Computed values

monoclinic La2NiMnO6, at a temperature of 300 K; r²SCAN+U; cubic forces at classical thermal displacements percent of harmonic 14; four phonon percent of heat carrying phonons scattering 8; tunnelling percent of conductivity 11
LaMg3As3 (P63/mmc, hexagonal), holes; r²SCAN + spin-orbit coupling (remark: The undoped crystal's own electrons and holes change the coefficient by 10 μV/K or more up to 10¹⁸ per cm³ at 900 K, and the second set's often at heavier doping and lower temperature too. Those values hang on the gap, and on giving electrons and holes the same relaxation time. r2SCAN usually makes a gap too narrow. HSE06 gives these bands a gap of 1.20 eV); Seebeck coefficient at 300 K (doping 1e+18 per cm³) 505 μV/K; Seebeck coefficient at 300 K (doping 1e+19 per cm³) 313 μV/K; Seebeck coefficient at 300 K (doping 1e+20 per cm³) 157 μV/K; Seebeck coefficient at 300 K (doping 1e+21 per cm³) 53 μV/K
Zr2TiPd4Sb4 (I-42m, tetragonal), holes; r²SCAN + spin-orbit coupling (remark: The undoped crystal's own electrons and holes change the coefficient by 10 μV/K or more up to 10¹⁸ per cm³ at 600 K and up to 10¹⁹ at 900 K, and the second set's often at heavier doping and lower temperature too. Those values hang on the gap, and on giving electrons and holes the same relaxation time. HSE06 gives these bands a gap of 0.79 eV); highest power factor over relaxation time (with a coefficient of at least 100 microvolt per K, 300 K) 9.5 ×10¹⁰ W/(m K² s)
Rb3ScF6 (Fm-3m, cubic); DFT-r2SCAN (remark: has imaginary modes; without LO-TO splitting); top optical phonon 530 cm-1